Computed values

Calculations on a pair of neutral S and Pb atoms in vacuum (lowest electronic state found, classical scattering, repulsive part of the potential, vs. center-of-mass energy) with scalar-relativistic Hartree-Fock (remark: not checked against measurements) yield an elastic momentum-transfer cross section Qm at 100 eV of 4.56 Å², an elastic momentum-transfer cross section Qm at 300 eV of 2.78 Å², an elastic momentum-transfer cross section Qm at 1000 eV of 1.49 Å² and an elastic momentum-transfer cross section Qm at 3000 eV of 0.755 Å².

Calculations on the reaction HfCp(NMe2)3 → C11H22HfN3* + H* (by C-H scission; HfCp(NMe2)3 = (cyclopentadienyl)tris(dimethylamido)hafnium) at a full inhibitor layer of octylphosphonic acid (bound by OctPO3H2 → PC8H18O3* + ½ H2; 5.4 per nm²), less one molecule per cell, on bare (110) face of tungsten (lateral cell area: 1.48 nm²) with rev-vdW-DF2//r2SCAN+rVV10 (remark: not checked against measurements; a surface atom is drawn up, over an unknown barrier; from a constrained structure, not a true saddle; the reference layer relaxed to a lower form) yield a transition-state energy relative to the separated reactants of 8.19 eV, an activation barrier from the adsorbed state of 8.81 eV and a transition-state energy difference between the inhibited and uninhibited surfaces (inhibited − uninhibited, each at its best site) of 10.86 eV.

With r2SCAN+rVV10, we obtain for a surface In atom (bonded to 5 O, and to Cl of the adsorbate; 1.2 Å below the adsorbate-free surface's top heavy atom) beside the adsorbed product of the step MoO2Cl2 → MoO2Cl* + Cl* on adsorbate-free In2O3(111) in the bixbyite structure (coverage 0.56 × 10¹⁴ cm⁻²) (remark: the product may have lower forms) a shortest In–O bond length of 2.10 Å, a largest bonded In–O distance of 2.29 Å and an indium–chlorine bond distance to the adsorbate of 2.80 Å.

With PBE0-D3(BJ), we obtain for the gas-phase reaction GaH3(PMe3) → GaH3 + PMe3 (remark: this method missed its lab check) a BDE at 298 K of 107.3 kJ/mol and a ΔS of reaction at T = 298 K and p = 1 bar of 134 J/(mol K).

Calculations on tetragonal (P42/nmc) Hf0.5Zr0.5O2 with Al on 3.12% of the cation sites and Ta on 3.12% of the cation sites (stress-free, one quasi-random Hf15Zr15AlTaO64 cell) with r2SCAN+rVV10 (remark: this method missed its lab check) yield a relative energy (polar Pca2_1 phase = 0) of 35.0 meV per formula unit.

Calculations on the aqueous cleavage of the Ti-N bond of Ti(OH)3-NHTi(OH)3 (a cluster model of the oxidised surface of a nitride of Ti) by HF2⁻ (3 further explicit waters, etchant at 1 mol/L, a path on which the metal first binds the new group) with LC-ωPBE-D3(BJ)/SMD//B3LYP-D4 (remark: this method missed its lab check; includes the metal's uptake of water; the metal may hold too few waters; forms with a further bridge, which can be much lower, were left out) yield a Gibbs energy change ΔG for forming the prereaction complex from the separated reactants at 25 °C of -0.4 kJ/mol, a Gibbs free energy of the first transition state (Ti-F bond formation) relative to the separated reactants at 25 °C of 12.6 kJ/mol, a free energy of intermediate 1 (bond not yet cleaved, new ligand other than water bound to the metal) at 25 °C with respect to the separated reactants of -43.4 kJ/mol, a G_rel(TS2) at 25 °C (Ti–F bond making, isolated reactants = 0) of -31.8 kJ/mol, a relative Gibbs energy ΔG of INT2 (bond uncleaved, incoming non-water group bound to the metal, 25 °C, separated reactants as zero) of -81.2 kJ/mol and a Gibbs free energy of TS3 (Ti-N bond cleavage) relative to the separated reactants at 25 °C of -37.3 kJ/mol.

Calculations on the reaction CH2CH* → CH2C* + H* on Si/Ti-terminated C54-TiSi2(131) (axes a < b < c) with RPBE//rev-vdW-DF2 (remark: not checked against measurements) yield an energy change of the surface reaction, each species adsorbed on its own of 0.25 eV.

With r2SCAN+rVV10//rev-vdW-DF2, we obtain for atomic O on C6H6-precovered Mo(110) (1.1 C6H6/nm²) (simulation cell of 1.75 nm² in the surface plane) (remark: the same calculation in rev-vdW-DF2 missed its lab check on clean surfaces) a formation energy referenced to gas-phase H2O and H2 of -1.96 eV.

Calculations on an O atom (bonded to 2 In and 1 Zn; 3.24 Å from the defect) at interstitial H (charge -1; as H on metal; nearest metals Ga at 1.6 Å, Zn at 2.9 Å, Ga at 3.2 Å, In at 3.2 Å and Ga at 3.3 Å) in amorphous InGaZnO4 with HSE06 on r2SCAN geometries (remark: such values missed their lab check; a learned potential made the glass; usually not the lowest form at this charge) yield a ¹⁷O quadrupole coupling C_Q (eQV_zz/h) of 5.89 MHz.

Calculations on Ni(CO)(N2)⁻ formation through loss of neutral CO in DEA to gaseous Ni(CO)2(N2) with PBE0-D3(BJ)//ωB97X-D3(BJ) (remark: not checked against measurements; the double hybrid and the other functionals disagree) yield a thermochemical onset at 0 K of 0.82 eV.

With r2SCAN, we obtain for the (0001) face of SiC [#186] (4H polytype, 20.1 Å slab, relaxed in the 1×1 cell, cut between atomic planes 1.89 Å apart, with Si outermost on one side and C on the other, on the side cut with C outermost, for the Si atom 0.42 Å below the outermost atom) (remark: may depend on the slab's thickness) an atomic displacement along the outward surface normal from the bulk-truncated position of 0.04 Å, a lateral atomic relaxation from the bulk-truncated position of 0.00 Å, a Bader charge of 2.80 e, a minimum Si-C distance of 1.826 Å and a local magnetic moment of 0.04 Bohr magnetons.

With r2SCAN ΔSCF, we obtain for Cl on O's site in beta-Ga2O3 [C2/m] (charge +1, on the O site with 3 Ga at 1.84 to 1.94 Å, atom: O with 4 Ga at 1.89 to 2.06 Å, 2.9 Å from the defect) (remark: such values missed their lab check) an O 1s core-level shift relative to the same site in the perfect crystal of 0.56 eV, a ΔEB(O 1s) relative to the perfect-crystal O site average of 0.66 eV, an initial-state term of ΔEB(O 1s) (defective minus perfect crystal, same site) of 0.64 eV and a screening contribution to the O 1s binding-energy shift with respect to the corresponding site in the pristine crystal of -0.08 eV.

With optB88-vdW//rev-vdW-DF2, we obtain for BHCl2* dissociation to BHCl* + Cl* at the (211) surface of rhodium (remark: not checked against measurements) an energy change of the surface reaction, each species adsorbed on its own of -0.95 eV.

Calculations on the etch step (*NH)2(*O)SiF + HF(g) → (*NH)2SiF2 + *OH (HF breaking the Si-O back bond; NH in place of two of the site's O neighbours) on single-silanol-terminated (101) surface of α-cristobalite SiO2 with a hydroxyl density of 4.9 nm⁻² (periodic slab with a lateral area of 1.63 nm²) with transition-state theory on RPBE//r2SCAN+rVV10 (remark: r2SCAN+rVV10 missed its lab check on barriers) yield a log10 of the forward rate per vacant site (s⁻¹) from the gas at a reactant partial pressure of 1 Torr and 25 °C of -24.6, a log10 of the forward rate per vacant site (s⁻¹) from the gas at a reactant partial pressure of 1 Torr and 250 °C of -13.1, a log10 of the forward rate per vacant site (s⁻¹) from the gas at a reactant partial pressure of 1 Torr and 600 °C of -7.0, a log10(k/s⁻¹) for barrier crossing from the adsorbed state at 25 °C of -20.2, a log10(k/s⁻¹) for barrier crossing from the adsorbed state at 250 °C of -6.4 and a log10(k/s⁻¹) for barrier crossing from the adsorbed state at 600 °C of 0.9.

Calculations on the encounter complex in the gas-phase protolytic reaction of SiH2Cl2 with N2H4 yielding SiHCl2NHNH2 and H2 (singlet state) with ωB97M-V//ωB97X-D3(BJ) (remark: not checked against measurements) yield a relative enthalpy at 298 K (vs. separated reactants) of -26.1 kJ/mol.

Calculations on gaseous SbH2(NCO) (name: dihydrido(isocyanato)antimony) with r2SCAN-D4//ωB97X-D3(BJ) (remark: not checked against measurements) yield a vertical ionisation energy (VIE) of 9.57 eV, an adiabatic ionization energy of 9.30 eV, an EA (adiabatic) of 0.91 eV and an anion vertical electron detachment energy (VEDE) of 2.15 eV.

Calculations on a Fe substitutional on Mo in 3R-MoS2 with DD-RSH-CAM (remark: this method missed its lab check on levels) yield a zero-phonon line for hole capture in charge state -2 of 0.91 eV, a Franck-Condon shift dFC for capture of a hole by a center of charge -2 of 0.06 eV, a luminescence band maximum for radiative capture of a hole by the defect with charge -2 of 0.86 eV and an emission FWHM at 300 K for hole capture in charge state -2 of 0.13 eV.

With LAK, we obtain for Y3Rh3Ga8 [Immm] (r2SCAN structure, axes a < b < c) a ballistic-limit conductance per cross-sectional area, current crossing the (111) plane of 0.387 ×10¹⁵ S/m².

With rev-vdW-DF2, we obtain for H loss from cyclo[CH2CH2CH2CH2CH]* to the surface, giving cyclo[CH2CH2CH2CHCH]* + H*, on Ir(111) (remark: not checked against measurements) an energy change of the surface reaction, each species adsorbed on its own of -0.43 eV.

Calculations on a random distribution of Si on the Ta sublattice of TaN [#225] (c = 2.9/100 per lattice site, or 6% relative to Ta sites only) with PBEsol (remark: the perfect host distorts too; part may come from the host's own distortion) yield an rms displacement u_rms of atoms from their lattice sites of 0.18 Å and a largest principal strain against the perfect crystal at equal volume (in any cell, uncertain by up to 2 points) of 2.0 %.

With r2SCAN on r2SCAN+rVV10 geometries, we obtain for a C atom (in C5H5Ru; bonded to H, 2 C and Ru; one of 5 alike) of the adsorbed product of the step RuCp2 → Ru(C5H5)* + C5H5* on bare Cu(111) (coverage 1.14 per nm²) (remark: the product may have lower forms) a Bader charge on C in the ground state of -0.11 e, an atoms-in-molecules (AIM) charge on C with the core vacancy present and its charge counted of -1.22 e, an adsorbate's uptake of Bader electrons in response to core ionisation (overstates the charge transfer) of 0.91 and a highest minus lowest initial-state C 1s core-level shift (CLS) among like atoms of 0.05 eV.

With BEEF-vdW on rescaled rev-vdW-DF2 geometries, we obtain for Hf-substituted CoSi2(111) (Si-terminated, one Si → Hf, site depth 4.5 Å) (remark: the same calculation in rev-vdW-DF2 missed its lab check on pure metals; the thin clean slab is slightly more stable with its upper planes slid) a ΔE_sub (Hf from Hf(s), Si to Si(s)) of 0.43 eV and an energy of the impurity at this site relative to the same kind of site 6.1 Å deep (negative means more stable here) of -0.02 eV.

Calculations on the surface step ScCl3* + AlI2* → AlClI2* + ScCl2* on the Al/Sc-terminated (111) face of Al3Sc with rev-vdW-DF2 (remark: this method puts whole depositions too far uphill) yield an energy change of the surface reaction, each species adsorbed on its own of 0.64 eV.

Calculations on gaseous HfCp(OMe)3⁻ (doublet, anion of: (cyclopentadienyl)trimethoxohafnium) with ωB97X-D3(BJ) (remark: the ion is at best metastable) yield a zero-point energy of 5.622 eV.